When Ge2CO6 (C222) is calculated with MACE-MPA-0 (machine-learned potential), the enthalpy of formation is -1.39 eV/atom.